DFT results

crystal & symmetry & functional & magnetic moment [μB/atom] \\
\hline
NZP-type As3O12RbZr2 & - & r²SCAN & 0.00 \\
Ca2AgReO6 & P21/c & r²SCAN & 0.00 \\
tetragonal AuBr4Cu & I-4 & r²SCAN+rVV10 & 0.00 \\
cubic Mo3Zn & Pm-3n & r²SCAN & 0.00 \\